DFT results

Calculations on the (11-1) AgAlSeS surface (space group #9) (top layer Ag, then S, from the bulk band edges) with HSE06 yield an electron affinity of 3.68 eV.